1. gas-phase dissociation Ni(CO)3(CNMe)⁻ → Ni(CO)2(CNMe)⁻ + CO, CNMe: methyl isocyanide: ωB97M-V//ωB97X-D3(BJ) (remark: not checked against measurements; the double hybrid and the other functionals disagree; the ion is at best metastable; a dipole-bound anion wouldn't show in this basis) dissociation energy at 0 K 0.35 eV
2. dissociation of Ru(CO)(PH₃)⁺ into Ru(CO)⁺ and PH₃ in the gas phase: ωB97M-V//ωB97X-D3(BJ) (remark: not checked against measurements) dissociation energy at 0 K 2.12 eV
3. gas-phase dissociation n-C3F7⁺ → C3F6 + F⁺, parent molecule: heptafluoropropyl radical: ωB97M-V//ωB97X-D3(BJ) (remark: not checked against measurements) dissociation energy at 0 K 10.90 eV
4. gas-phase dissociation GaMe(PH3)⁻ → Ga(PH3)⁻ + CH3: ωB97M-V//ωB97X-D3(BJ) (remark: not checked against measurements; a structure keeps a stray imaginary mode; more diffuse functions might bind the anion more; the ion is at best metastable) dissociation energy at 0 K 2.25 eV
5. the gas-phase dissociation NbCl4(NHMe)⁺ → NbCl3(NHMe) + Cl⁺: ωB97M-V//ωB97X-D3(BJ) (remark: not checked against measurements; the ion is at best metastable) dissociation energy at 0 K 7.09 eV
6. gas-phase dissociation SiH2(OMe)⁻ → SiH(OMe) + H⁻: ωB97M-V//ωB97X-D3(BJ) (remark: not checked against measurements) dissociation energy at 0 K 2.79 eV
7. dissociation of BaBr⁺ into Ba and Br⁺ in the gas phase: ωB97M-V//ωB97X-D3(BJ) (remark: not checked against measurements) dissociation energy at 0 K 10.67 eV
8. gas-phase dissociation C2H3F⁺ → CHF=CH⁺ (rearranged) + H, parent molecule: fluoroethylene: ωB97M-V//ωB97X-D3(BJ) (remark: not checked against measurements) dissociation energy at 0 K 3.35 eV
9. FeF(CO)⁺ → CO⁺ + FeF (gas phase): ωB97M-V//ωB97X-D3(BJ) (remark: not checked against measurements; a ground state's spin is unsure) dissociation energy at 0 K 7.62 eV
10. gas-phase dissociation SiH3(SiMe3)⁺ → SiH2(SiMe3)⁺ + H: ωB97M-V//ωB97X-D3(BJ) (remark: not checked against measurements) dissociation energy at 0 K 2.13 eV
11. gas-phase dissociation LaCl3(SMe2)⁺ → LaCl3⁺ + Me2S: ωB97M-V//ωB97X-D3(BJ) (remark: not checked against measurements) dissociation energy at 0 K 2.28 eV
12. gas-phase dissociation InMeEt⁻ → InMe⁻ + C2H5: ωB97M-V//ωB97X-D3(BJ) (remark: not checked against measurements) dissociation energy at 0 K 2.04 eV
13. loss of O⁺ from gas-phase P(O)H⁺ leaving neutral PH: ωB97M-V//ωB97X-D3(BJ) (remark: not checked against measurements; unsure, as CCSD(T) disagrees) dissociation energy at 0 K 9.43 eV
14. loss of O⁺ from gas-phase ReOBr⁺ leaving neutral ReBr: ωB97M-V//ωB97X-D3(BJ) (remark: not checked against measurements; unsure, as CCSD(T) disagrees; includes a large, rough spin-orbit shift; a ground state's spin is unsure) dissociation energy at 0 K 11.58 eV
15. gas-phase dissociation SeH(OEt)⁺ → SeH + OEt⁺ (rearranged): ωB97M-V//ωB97X-D3(BJ) (remark: not checked against measurements; the ion is at best metastable) dissociation energy at 0 K -0.19 eV
16. gas-phase dissociation SiH3(CH2SiMe3)⁺ → SiH2(CH2SiMe3)⁺ (rearranged) + H: ωB97M-V//ωB97X-D3(BJ) (remark: not checked against measurements) dissociation energy at 0 K 0.70 eV
17. gas-phase bond cleavage in MoHF₂⁻ yielding MoF₂ + H⁻: ωB97M-V//ωB97X-D3(BJ) (remark: not checked against measurements) dissociation energy at 0 K 3.27 eV
18. the gas-phase dissociation AlCpH2⁺ → AlCpH + H⁺: ωB97M-V//ωB97X-D3(BJ) (remark: not checked against measurements) dissociation energy at 0 K 8.61 eV
19. gas-phase dissociation BHF2⁺ (much stretched) → BHF⁺ + F: ωB97M-V//ωB97X-D3(BJ) (remark: not checked against measurements; DFT may falsely share the charge between the ion's pieces) dissociation energy at 0 K 2.33 eV
20. the gas-phase dissociation Co(allyl)(CO)2⁺ → Co(CO)2 + allyl⁺: ωB97M-V//ωB97X-D3(BJ) (remark: not checked against measurements; the double hybrid and the other functionals disagree) dissociation energy at 0 K 3.82 eV
21. gas-phase dissociation SiHMe2⁺ → SiHMe⁺ + CH3: ωB97M-V//ωB97X-D3(BJ) (remark: not checked against measurements) dissociation energy at 0 K 4.37 eV
22. cleavage of the free Zn(SH) cation into Zn⁺ and a neutral SH fragment: ωB97M-V//ωB97X-D3(BJ) (remark: not checked against measurements) dissociation energy at 0 K 2.53 eV
23. the gas-phase dissociation SbF2Br⁺ → SbFBr + F⁺: ωB97M-V//ωB97X-D3(BJ) (remark: not checked against measurements) dissociation energy at 0 K 11.57 eV
24. gas-phase dissociation HfMeCl3⁻ → HfCl3 + CH3⁻: ωB97M-V//ωB97X-D3(BJ) (remark: not checked against measurements) dissociation energy at 0 K 4.15 eV